transition-state theory on optB88-vdW//r2SCAN+rVV10 predicts that the reaction aniline → NHPh* + H* (by N-H scission, opening one of the surface's Si-N bonds) on a-Si3N4 with 4.3 NH2/nm² and 4.3 NH/nm² (1.16 nm² supercell, gas pressure 10 Pa) (remark: r2SCAN+rVV10 missed its lab check on sticking probabilities; its edge-sharing tetrahedra may be unusually reactive; one patch of a glass that a learned potential made; the adsorbed and transition states count from slightly different forms of the surface; the slab has a lower form) has an Arrhenius activation energy of the surface reaction starting from the adsorbed state at 250 °C of 1.48 eV, a log10 of the first-order rate constant for reaction of the adsorbed species, in s⁻¹, at 250 °C of -2.4 and a log10 of the forward rate per site in s⁻¹ at 250 °C, ignoring the reverse reaction of -6.8.